Computed values

With r2SCAN+U+rVV10, we obtain for iron fluoride (FeF2) [No. 10] a density of 4.28 g/cm^3 and a ΔE vs. competing phases of 59 meV atom⁻¹. In the lab, FeF2 (rutile, P42/mnm) shows a density of 4.28 g/cm³.

Calculations on Sr3YbNiO6 [C2/c] with r2SCAN+U yield a density of 6.48 g/cm^3 and a ΔE vs. competing phases of -3 meV atom⁻¹.

Calculations on rhodium platinum boride (Rh2Pt6B) [No. 225] with r2SCAN meta-GGA yield a density of 17.78 g/cm^3, a ΔE vs. competing phases of 102 meV atom⁻¹, an energy of cohesion of 5.70 eV/atom and a density of states at the Fermi energy of 1.18 per eV per atom.

With DFT (PBE), we obtain for BaHfO5Si [No. 15] a density of 6.04 g/cm^3, a ΔE vs. competing phases of 40 meV atom⁻¹ and an energy of cohesion of 6.69 eV/atom.

With r2SCAN meta-GGA, we obtain for Na3BiCdO5 [P-1] a density of 6.13 g/cm^3, a ΔE vs. competing phases of 26 meV atom⁻¹ and an energy of cohesion of 3.55 eV/atom.

Calculations on palladium aluminum silicide (Pd2Al2Si) [No. 164] with r2SCAN meta-GGA yield a density of 6.30 g/cm^3, a ΔE vs. competing phases of 147 meV atom⁻¹, an energy of cohesion of 4.60 eV/atom and a density of states at the Fermi energy of 0.22 per eV per atom.

Calculations on vanadium oxide (VO) [No. 194] with r2SCAN meta-GGA yield a density of 5.74 g/cm^3 and an energy of cohesion of 5.97 eV/atom. In experiments on VO (Fm-3m), the cohesive energy is 6.193 eV per atom (heats of formation). In experiments on VO (NaCl structure, Fm-3m), the density is 5.6 g/cm³ (about 15% Schottky vacancies, pyknometry).

Calculations on lithium chromium oxide (LiCr3O8) [No. 58] with r2SCAN+U yield a density of 3.46 g/cm^3.